Computed values

Task: estimate the harmonic transition-state theory on r²SCAN+rVV10//rev-vdW-DF2 result for the decomposition of surface-bound HCOOH to surface-bound CHOH and oxygen adatom on Rh(211) (remark: the same calculation in rev-vdW-DF2 missed its lab check on barriers; the slab's lower magnetic state isn't used).
Answer: log10 of the forward rate constant in s⁻¹ at 200 °C 2.1, log10 of the forward rate constant in s⁻¹ at 300 °C 3.8, log10 of the forward rate constant in s⁻¹ at 400 °C 4.9, common logarithm of the rate constant of the back reaction in s⁻¹ per site, at 300 °C and unit coverages 2.8 and log10 γ at 300 °C, γ = reaction probability per gas-surface collision -2.3

Q: What does harmonic transition-state theory on optB88-vdW//rev-vdW-DF2 give for Hf(NH3)Cl2(ads) → Hf(NH2)Cl2(ads) + H(ads) on HfN(100) with mixed Hf/N termination (remark: the same calculation in rev-vdW-DF2 missed its lab check on barriers; the program warned about an electronic state; the barrier may be too low, as DFT didn't follow the whole path)?
A: The log10 of the forward rate constant in s⁻¹ at 200 °C is 6.9, the log10 of the forward rate constant in s⁻¹ at 300 °C is 7.8, the log10 of the forward rate constant in s⁻¹ at 400 °C is 8.4 and the common logarithm of the rate constant of the back reaction in s⁻¹ per site, at 300 °C and unit coverages is -1.7.

Task: estimate the harmonic transition-state theory on RPBE//rev-vdW-DF2 result for N2H4* dissociation to NH2NH* + H* on F/Mo(110) with 7.1 F atoms/nm² (slab area 1.12 × 10⁻¹⁴ cm² per cell) (remark: the layer rearranges into a higher form than its reference, and a lower one may exist).
Answer: log10 of the forward rate constant in s⁻¹ at 200 °C 4.3, log10 of the forward rate constant in s⁻¹ at 300 °C 5.9, log10 of the forward rate constant in s⁻¹ at 400 °C 7.0 and common logarithm of the rate constant of the back reaction in s⁻¹ per site, at 300 °C and unit coverages 0.3

Task: estimate the harmonic transition-state theory on rev-vdW-DF2 result for H loss from adsorbed CH3OH to give CH2OH* and H* on β-Mo2N(001) with Mo/N termination (remark: this method missed its lab check on barriers).
Answer: log10 of the forward rate constant in s⁻¹ at 200 °C 4.7, log10 of the forward rate constant in s⁻¹ at 300 °C 5.9, log10 of the forward rate constant in s⁻¹ at 400 °C 6.8 and log10 γ at 300 °C, γ = reaction probability per gas-surface collision -2.1

Q: What does harmonic transition-state theory on optB88-vdW//rev-vdW-DF2 give for H2* → 2 H* on Zn-precovered Ir(111) (15.5 Zn/nm²) (slab area 1.03 × 10⁻¹⁴ cm² per cell) (remark: the same calculation in rev-vdW-DF2 missed its lab check on clean surfaces' barriers; only an estimate, as no saddle converged)?
A: The log10 of the forward rate constant in s⁻¹ at 200 °C is -5.1, the log10 of the forward rate constant in s⁻¹ at 300 °C is -2.5, the log10 of the forward rate constant in s⁻¹ at 400 °C is -0.7, the common logarithm of the rate constant of the back reaction in s⁻¹ per site, at 300 °C and unit coverages is 7.9 and the log10 γ at 300 °C, γ = reaction probability per gas-surface collision is -13.7.

Task: estimate the harmonic transition-state theory on optB88-vdW//rev-vdW-DF2 result for the dissociation of cyclo[CCH2CHCHCHCH2CH2CH]* into cyclo[CCHCH2CH2CHCHCHCH]* and H* on the Si-terminated IrSi(011) surface (axes b < a < c) (remark: the same calculation in rev-vdW-DF2 missed its lab check on barriers).
Answer: log10 of the forward rate constant in s⁻¹ at 200 °C 8.7, log10 of the forward rate constant in s⁻¹ at 300 °C 9.5, log10 of the forward rate constant in s⁻¹ at 400 °C 10.1 and common logarithm of the rate constant of the back reaction in s⁻¹ per site, at 300 °C and unit coverages 10.8

Q: What does harmonic transition-state theory on rev-vdW-DF2 give for Ta(NH2)Br2* decomposition to TaBr2* and NH2* over the N-terminated (10-11) facet of epsilon-TaN (remark: this method missed its lab check on barriers)?
A: The log10 of the forward rate constant in s⁻¹ at 200 °C is 5.2, the log10 of the forward rate constant in s⁻¹ at 300 °C is 6.5, the log10 of the forward rate constant in s⁻¹ at 400 °C is 7.4 and the common logarithm of the rate constant of the back reaction in s⁻¹ per site, at 300 °C and unit coverages is 4.3.

Task: estimate the harmonic transition-state theory on r²SCAN+rVV10//rev-vdW-DF2 result for the elementary step AlCl3I* + * → AlCl2I* + Cl* on θ-CuAl2(001) with Al termination (remark: the same calculation in rev-vdW-DF2 missed its lab check on barriers).
Answer: log10 of the forward rate constant in s⁻¹ at 200 °C 11.4, log10 of the forward rate constant in s⁻¹ at 300 °C 11.6, log10 of the forward rate constant in s⁻¹ at 400 °C 11.8 and common logarithm of the rate constant of the back reaction in s⁻¹ per site, at 300 °C and unit coverages 10.8

Task: estimate the harmonic transition-state theory on optB88-vdW//rev-vdW-DF2 result for O atom transfer from adsorbed HCO to the Si-terminated Mo3Si(110) surface, leaving CH* (remark: the same calculation in rev-vdW-DF2 missed its lab check on barriers).
Answer: log10 of the forward rate constant in s⁻¹ at 200 °C 9.0, log10 of the forward rate constant in s⁻¹ at 300 °C 9.7, log10 of the forward rate constant in s⁻¹ at 400 °C 10.2 and common logarithm of the rate constant of the back reaction in s⁻¹ per site, at 300 °C and unit coverages 1.6

Q: What does harmonic transition-state theory on RPBE//rev-vdW-DF2 give for the reaction WH2(Cp)* → WH2* + (Cp)* on W(110) (remark: DFT didn't follow the whole path)?
A: The log10 of the forward rate constant in s⁻¹ at 200 °C is -9.4, the log10 of the forward rate constant in s⁻¹ at 300 °C is -5.8, the log10 of the forward rate constant in s⁻¹ at 400 °C is -3.3 and the common logarithm of the rate constant of the back reaction in s⁻¹ per site, at 300 °C and unit coverages is -0.7.

Q: What does harmonic transition-state theory on optB88-vdW//rev-vdW-DF2 give for F atom transfer from adsorbed AlClF2 to the Al-terminated RuAl(100) surface, leaving AlClF* (remark: the same calculation in rev-vdW-DF2 missed its lab check on barriers)?
A: The log10 of the forward rate constant in s⁻¹ at 200 °C is 1.6, the log10 of the forward rate constant in s⁻¹ at 300 °C is 3.6, the log10 of the forward rate constant in s⁻¹ at 400 °C is 5.0, the common logarithm of the rate constant of the back reaction in s⁻¹ per site, at 300 °C and unit coverages is 8.6 and the log10 γ at 300 °C, γ = reaction probability per gas-surface collision is 0.0.

Task: estimate the harmonic transition-state theory on RPBE//rev-vdW-DF2 result for the reaction NH* + O* → OH* + N* on Si-terminated C54-TiSi2(111).
Answer: lg(kf/s⁻¹) at 200 °C, site-normalised, unit coverages 6.9, lg(kf/s⁻¹) at 300 °C, site-normalised, unit coverages 8.0, lg(kf/s⁻¹) at 400 °C, site-normalised, unit coverages 8.7 and common logarithm of the rate constant of the back reaction in s⁻¹ per site, at 300 °C and unit coverages 10.9

Q: What does harmonic transition-state theory on r²SCAN+rVV10//rev-vdW-DF2 give for the reaction Al(CH3CH(CH2)CH3)Br* → Al(CH3CH(CH2)CH3)* + Br* on Al-terminated Al3Ta(110) (remark: the same calculation in rev-vdW-DF2 missed its lab check on barriers)?
A: The log10 of the forward rate constant in s⁻¹ at 200 °C is 7.7, the log10 of the forward rate constant in s⁻¹ at 300 °C is 8.6, the log10 of the forward rate constant in s⁻¹ at 400 °C is 9.2 and the common logarithm of the rate constant of the back reaction in s⁻¹ per site, at 300 °C and unit coverages is 12.2.

Q: What does harmonic transition-state theory on rev-vdW-DF2 give for the reaction CH2NH2* → CHNH2* + H* on Si-terminated ZrSi2(021) (axes c < a < b) (remark: this method missed its lab check on barriers)?
A: The log10 of the forward rate constant in s⁻¹ at 200 °C is 1.4, the log10 of the forward rate constant in s⁻¹ at 300 °C is 3.4, the log10 of the forward rate constant in s⁻¹ at 400 °C is 4.8 and the common logarithm of the rate constant of the back reaction in s⁻¹ per site, at 300 °C and unit coverages is 4.5.

Q: What does harmonic transition-state theory on RPBE//rev-vdW-DF2 give for the reaction Ru(Me-amd)2(CO)2* → Ru(Me-amd)2(CO)* + CO* on Ru(10-15) (Me-amd: N,N'-dimethylacetamidinate) (remark: DFT didn't follow the whole path)?
A: The log10 of the forward rate constant in s⁻¹ at 200 °C is 7.6, the log10 of the forward rate constant in s⁻¹ at 300 °C is 8.5, the log10 of the forward rate constant in s⁻¹ at 400 °C is 9.2, the common logarithm of the rate constant of the back reaction in s⁻¹ per site, at 300 °C and unit coverages is -3.5 and the log10 γ at 300 °C, γ = reaction probability per gas-surface collision is -0.4.

Task: estimate the harmonic transition-state theory on rev-vdW-DF2 result for CH2CCHCCH(ads) → CHCCHCCH(ads) + H(ads) on CoAl(110) with mixed Al/Co termination (remark: this method missed its lab check on barriers).
Answer: log10 of the forward rate constant in s⁻¹ at 200 °C 9.7, log10 of the forward rate constant in s⁻¹ at 300 °C 10.2, log10 of the forward rate constant in s⁻¹ at 400 °C 10.6, common logarithm of the rate constant of the back reaction in s⁻¹ per site, at 300 °C and unit coverages 5.4 and log10 γ at 300 °C, γ = reaction probability per gas-surface collision 0.0

Task: estimate the harmonic transition-state theory on r²SCAN+rVV10//rev-vdW-DF2 result for the decomposition of surface-bound CH3N to surface-bound CH2N and hydrogen adatom on Co(0001) (remark: the same calculation in rev-vdW-DF2 missed its lab check on barriers).
Answer: log10 of the forward rate constant in s⁻¹ at 200 °C 7.2, log10 of the forward rate constant in s⁻¹ at 300 °C 8.2, log10 of the forward rate constant in s⁻¹ at 400 °C 8.8 and common logarithm of the rate constant of the back reaction in s⁻¹ per site, at 300 °C and unit coverages 6.9

Task: estimate the harmonic transition-state theory on rev-vdW-DF2 result for the reaction Mo((CH3)3CN)* → Mo(CH3C(CH2)(CH3)N)* + H* on Si-terminated hexagonal MoSi2(10-11) (remark: this method missed its lab check on barriers).
Answer: log10 of the forward rate constant in s⁻¹ at 200 °C -4.2, log10 of the forward rate constant in s⁻¹ at 300 °C -1.4, log10 of the forward rate constant in s⁻¹ at 400 °C 0.6 and common logarithm of the rate constant of the back reaction in s⁻¹ per site, at 300 °C and unit coverages -2.2

Task: estimate the harmonic transition-state theory on RPBE//rev-vdW-DF2 result for the reaction Ni(tmeda)Cl2* → Ni(tmeda)Cl* + Cl* on Ni-terminated δ-Ni2Si(100) (axes b < a < c) (tmeda: tetramethylethylenediamine) (remark: may be bound too weakly, as this method favours another spin).
Answer: log10 of the forward rate constant in s⁻¹ at 200 °C 10.9, log10 of the forward rate constant in s⁻¹ at 300 °C 11.3, log10 of the forward rate constant in s⁻¹ at 400 °C 11.7, common logarithm of the rate constant of the back reaction in s⁻¹ per site, at 300 °C and unit coverages 2.5 and log10 γ at 300 °C, γ = reaction probability per gas-surface collision -0.1

Task: estimate the harmonic transition-state theory on r²SCAN+rVV10//rev-vdW-DF2 result for the reaction Al(CH3CH(CH2)CH3)3F* + TiF3* → Al(CH3CH(CH2)CH3)2F* + Ti(CH3CH(CH2)CH3)F3* on Al-terminated γ-TiAl(110) (remark: the same calculation in rev-vdW-DF2 missed its lab check on barriers; the energy of spin polarization is rev-vdW-DF2's; the slab's lower magnetic state isn't used).
Answer: lg(kf/s⁻¹) at 200 °C, site-normalised, unit coverages 9.4, lg(kf/s⁻¹) at 300 °C, site-normalised, unit coverages 9.9 and lg(kf/s⁻¹) at 400 °C, site-normalised, unit coverages 10.3

Task: estimate the harmonic transition-state theory on optB88-vdW//rev-vdW-DF2 result for Al(C2H5)2F(ads) → Al(C2H5)2(ads) + F(ads) on NiAl(110) with mixed Al/Ni termination (remark: the same calculation in rev-vdW-DF2 missed its lab check on barriers).
Answer: log10 of the forward rate constant in s⁻¹ at 200 °C 7.6, log10 of the forward rate constant in s⁻¹ at 300 °C 8.6, log10 of the forward rate constant in s⁻¹ at 400 °C 9.3, common logarithm of the rate constant of the back reaction in s⁻¹ per site, at 300 °C and unit coverages 12.8 and log10 γ at 300 °C, γ = reaction probability per gas-surface collision 0.0

Task: estimate the harmonic transition-state theory on RPBE//rev-vdW-DF2 result for the reaction Ti(CH3CH(CH3)O)3N* → Ti(CH3CH(CH3)O)2N* + CH3CH(CH3)O* on N/Ti-terminated TiN(100).
Answer: log10 of the forward rate constant in s⁻¹ at 200 °C 2.1, log10 of the forward rate constant in s⁻¹ at 300 °C 4.0, log10 of the forward rate constant in s⁻¹ at 400 °C 5.3 and common logarithm of the rate constant of the back reaction in s⁻¹ per site, at 300 °C and unit coverages 3.9

Task: estimate the harmonic transition-state theory on optB88-vdW//rev-vdW-DF2 result for SiHF2(ads) → SiHF(ads) + F(ads) on CoSi(100) with mixed Co/Si termination (remark: the same calculation in rev-vdW-DF2 missed its lab check on barriers).
Answer: log10 of the forward rate constant in s⁻¹ at 200 °C 5.5, log10 of the forward rate constant in s⁻¹ at 300 °C 6.7, log10 of the forward rate constant in s⁻¹ at 400 °C 7.6 and common logarithm of the rate constant of the back reaction in s⁻¹ per site, at 300 °C and unit coverages 11.4

Q: What does harmonic transition-state theory on rev-vdW-DF2 give for the reaction cyclo[CH(SiH3)CHCHCHCH]* → cyclo[CH(SiH2)CHCHCHCH]* + H* on Si-terminated CoSi2(111) (remark: this method missed its lab check on barriers; DFT didn't follow the whole path)?
A: The log10 of the forward rate constant in s⁻¹ at 200 °C is 5.8, the log10 of the forward rate constant in s⁻¹ at 300 °C is 7.0, the log10 of the forward rate constant in s⁻¹ at 400 °C is 7.9, the common logarithm of the rate constant of the back reaction in s⁻¹ per site, at 300 °C and unit coverages is 0.2 and the log10 γ at 300 °C, γ = reaction probability per gas-surface collision is -4.7.

Q: What does harmonic transition-state theory on optB88-vdW//rev-vdW-DF2 give for the reaction Si(CH3)(N(C(CH3)(NCH3))(CH3))* → SiN(C(CH3)(NCH3))(CH3)* + CH3* on Cu(111) (remark: the same calculation in rev-vdW-DF2 missed its lab check on barriers)?
A: The log10 of the forward rate constant in s⁻¹ at 200 °C is -2.5, the log10 of the forward rate constant in s⁻¹ at 300 °C is 0.1, the log10 of the forward rate constant in s⁻¹ at 400 °C is 2.0 and the common logarithm of the rate constant of the back reaction in s⁻¹ per site, at 300 °C and unit coverages is 8.6.

Task: estimate the harmonic transition-state theory on optB88-vdW//rev-vdW-DF2 result for the reaction SiHCH2CHCH2* → SiCH2CHCH2* + H* on Si-terminated NiSi2(111) (remark: the same calculation in rev-vdW-DF2 missed its lab check on barriers).
Answer: log10 of the forward rate constant in s⁻¹ at 200 °C 5.6, log10 of the forward rate constant in s⁻¹ at 300 °C 6.9, log10 of the forward rate constant in s⁻¹ at 400 °C 7.8 and common logarithm of the rate constant of the back reaction in s⁻¹ per site, at 300 °C and unit coverages 7.9

Task: estimate the harmonic transition-state theory on optB88-vdW//rev-vdW-DF2 result for CH3N(CH2)CH3(ads) → CH3N(CH2)CH2(ads) + H(ads) on Al3Sc(111) with mixed Al/Sc termination (remark: the same calculation in rev-vdW-DF2 missed its lab check on barriers).
Answer: log10 of the forward rate constant in s⁻¹ at 200 °C 1.0, log10 of the forward rate constant in s⁻¹ at 300 °C 3.1, log10 of the forward rate constant in s⁻¹ at 400 °C 4.6 and common logarithm of the rate constant of the back reaction in s⁻¹ per site, at 300 °C and unit coverages 1.4

Task: estimate the harmonic transition-state theory on r²SCAN+rVV10//rev-vdW-DF2 result for Al–Br bond cleavage in Al(CH3CH(CH2)CH3)3Br* to give Al(CH3CH(CH2)CH3)3* and Br* on the Al-terminated (110) surface of Al3Ti (remark: the same calculation in rev-vdW-DF2 missed its lab check on barriers).
Answer: log10 of the forward rate constant in s⁻¹ at 200 °C 7.2, log10 of the forward rate constant in s⁻¹ at 300 °C 8.3, log10 of the forward rate constant in s⁻¹ at 400 °C 9.1 and common logarithm of the rate constant of the back reaction in s⁻¹ per site, at 300 °C and unit coverages 8.3

Q: What does harmonic transition-state theory on RPBE//rev-vdW-DF2 give for the reaction SiF2CH3* → SiFCH3* + F* on Ru/Si-terminated CsCl-type RuSi(110)?
A: The log10 of the forward rate constant in s⁻¹ at 200 °C is 4.6, the log10 of the forward rate constant in s⁻¹ at 300 °C is 6.0, the log10 of the forward rate constant in s⁻¹ at 400 °C is 7.0 and the common logarithm of the rate constant of the back reaction in s⁻¹ per site, at 300 °C and unit coverages is 10.7.

Task: estimate the harmonic transition-state theory on RPBE//rev-vdW-DF2 result for the reaction NiCl* + H* → Ni* + HCl* on Ni/Si-terminated NiSi(111).
Answer: lg(kf/s⁻¹) at 200 °C, site-normalised, unit coverages -8.4, lg(kf/s⁻¹) at 300 °C, site-normalised, unit coverages -4.5, lg(kf/s⁻¹) at 400 °C, site-normalised, unit coverages -1.8 and common logarithm of the rate constant of the back reaction in s⁻¹ per site, at 300 °C and unit coverages 8.1

Q: What does harmonic transition-state theory on rev-vdW-DF2 give for the reaction CHCHO* → C2H2* + O* on Pt(111) (remark: this method missed its lab check on barriers)?
A: The log10 of the forward rate constant in s⁻¹ at 200 °C is -4.8, the log10 of the forward rate constant in s⁻¹ at 300 °C is -1.8, the log10 of the forward rate constant in s⁻¹ at 400 °C is 0.4 and the common logarithm of the rate constant of the back reaction in s⁻¹ per site, at 300 °C and unit coverages is 1.6.

Task: estimate the harmonic transition-state theory on rev-vdW-DF2 result for CH3CH* → CH3* + CH* on Si-terminated tetragonal WSi2(112) (remark: this method missed its lab check on barriers; the surface itself rearranges).
Answer: log10 of the forward rate constant in s⁻¹ at 200 °C -5.7, log10 of the forward rate constant in s⁻¹ at 300 °C -2.4, log10 of the forward rate constant in s⁻¹ at 400 °C 0.0 and common logarithm of the rate constant of the back reaction in s⁻¹ per site, at 300 °C and unit coverages -10.3